At the PBEsol on HSE06 geometries level, the F(O)–Ge(La) center in hexagonal lanthanum oxide (charge +1, spin 1/2, on the O site with 6 La at a mean 2.73 Å, about Cs symmetry, nucleus: La with 7 O at 2.34 to 2.69 Å, 3.47 Å from the atom with the most spin, mean of 2 alike) (remark: this charge is never the stable one; the isotropic part lacks core polarization) shows an isotropic ¹³⁹La hyperfine coupling a of 21.0 MHz and an axial ¹³⁹La hyperfine coupling b (A∥ = a + 2b) of 0.83 MHz.
At the PBEsol on HSE06 geometries level, the La(Hf)–Ta(Hf) center in ferroelectric orthorhombic hafnium oxide (charge +1, spin 1/2, about C1 symmetry, nucleus: La with 8 O at 2.29 to 2.91 Å, part of the defect, 2.31 Å from the atom with the most spin) (remark: a lower, rearranged state exists; the electron may be partly the host's own; the isotropic part lacks core polarization) shows an isotropic ¹³⁹La hyperfine coupling a of 84.8 MHz and an axial ¹³⁹La hyperfine coupling b (A∥ = a + 2b) of 51.2 MHz.
According to DD-PBE0 on HSE06 geometries, La on Zr's site next to W on Hf's site in HfZrO4 (Pc) (polar orthorhombic phase, Hf and Zr in alternate (001) planes, charge -1, spin 1, about C1 symmetry, nucleus: La with 8 O at 2.24 to 2.90 Å, part of the defect, 3.76 Å from the atom with the most spin) (remark: hardly checked against measurements for such a metal; the isotropic part lacks core polarization) has an isotropic ¹³⁹La hyperfine coupling a of -0.47 MHz and an axial ¹³⁹La hyperfine coupling b (A∥ = a + 2b) of -0.60 MHz.